DFT results

cesium platinum fluoride (CsPtF6) in R-3m, rhombohedral (uniaxial strain ∥ [1-100]: -2%) was studied in r2SCAN (remark: doubtful: the cells may differ in a second way, such as a distortion that only some of them made, so their differences needn't come from the stated change), where its minimum first-shell distance around Cs equals 3.000 Å and its longest Cs–neighbour distance in the first coordination sphere equals 3.243 Å.